YGG (Ga$_5$Y$_3$O$_{12}$) by DFT (r2SCAN) => formation enthalpy -2.8 eV/atom